Calculated properties

LAK on r2SCAN geometries gives an O atom (bonded to 1 In, 1 Ga and 1 Zn; to 1 In, 1 Ga and 2 Zn without the defect; 3.48 Å from the defect) at interstitial H (charge +1; as a hydroxyl; nearest metals Ga at 2.5 Å, In at 2.7 Å, In at 2.7 Å, In at 2.8 Å and Zn at 3.1 Å) in InGaZnO4 (amorphous, low density, 5.53 g/cm³) (remark: such values missed their lab check; a learned potential made the glass; the sign means little, as η is near 1) an electric quadrupole coupling constant C_Q of the O-17 nucleus of 3.38 MHz.